DFT results

[BEEF-vdW] C10H8Br2F2Sb2Ni (P-1): magnetic moment = 0.04 Bohr magnetons per atom
[r2SCAN] Cr3Al2B2 (#65) (remark: not the ground state): magnetic moment = 0.54 Bohr magnetons per atom
[MGGAC] BiCrCl6 (#5), in the BiCrBr6 lattice: magnetic moment = 0.38 Bohr magnetons per atom
[PBEsol] V4Fe4Zn3Cu (#107): magnetic moment = 0.02 Bohr magnetons per atom
[r2SCAN] Sc4CoAg3 (P4/mmm), +1.2% uniaxial strain along [001]: magnetic moment = 0.07 Bohr magnetons per atom
[PBEsol] CrCu3Te4 (#215): magnetic moment = 0.12 Bohr magnetons per atom
[PBEsol] MnGe2 (#123), ferromagnetic (001) planes stacked antiferromagnetically: magnetic moment = 0.00 Bohr magnetons per atom
[PBEsol] DyAgCu4 (#216): magnetic moment = 0.81 Bohr magnetons per atom; vs experiment: saturation moment per atom 1.47 μB (AuBe5 type, polycrystal, 4.2 K, extrapolated to infinite field, Faraday magnetization)
[SCAN+rVV10] TiWMoCo (#44): magnetic moment = 0.34 Bohr magnetons per atom
[r2SCAN] Ni5Pd2Zn (#139): magnetic moment = 0.40 Bohr magnetons per atom
[HSE06] Co3Ni2 (#166): magnetic moment = 1.50 Bohr magnetons per atom; vs experiment: Co0.6Ni0.4 (alloy, Fm-3m): saturation moment per atom 1.33 μB
[TASK] Mg2Mn2S3Se (#160) (remark: not the ground state): magnetic moment = 1.25 Bohr magnetons per atom